Calculated properties

Tl2MnAs2S5 (Cmce)
functional: r²SCAN shifted to the HSE06 gap
calculated optical absorption onset relative to E$_{g}$: 0.23 eV
photon energy at which the direct absorption coefficient reaches 10 μm⁻¹: 2.78 eV
direct optical absorption coefficient α at λ = 589 nm: 0.00 per μm
maximum theoretical PV efficiency for a 0.5-micrometer-thick absorber (direct absorption only): 10.0 %

Ta$_{3}$SBr$_{7}$ (Cm)
functional: r²SCAN+rVV10 shifted to the HSE06 gap
calculated optical absorption onset relative to E$_{g}$: 0.02 eV
photon energy at which the direct absorption coefficient reaches 10 μm⁻¹: 1.71 eV
direct optical absorption coefficient α at λ = 589 nm: 0.72 per μm
maximum theoretical PV efficiency for a 0.5-micrometer-thick absorber (direct absorption only): 23.1 %

CsNa5Sb2 (Immm)
functional: r²SCAN+rVV10 shifted to the HSE06 gap
calculated optical absorption onset relative to E$_{g}$: 0.13 eV
photon energy at which the direct absorption coefficient reaches 10 μm⁻¹: 1.86 eV
direct optical absorption coefficient α at λ = 589 nm: 16 per μm
maximum theoretical PV efficiency for a 0.5-micrometer-thick absorber (direct absorption only): 19.2 %

Ba$_{5}$Bi$_{2}$OS (P4/mmm)
functional: r²SCAN+rVV10 shifted to the HSE06 gap
calculated optical absorption onset relative to E$_{g}$: 0.04 eV
photon energy at which the direct absorption coefficient reaches 10 μm⁻¹: 1.81 eV
direct optical absorption coefficient α at λ = 589 nm: 16 per μm
maximum theoretical PV efficiency for a 0.5-micrometer-thick absorber (direct absorption only): 29.3 %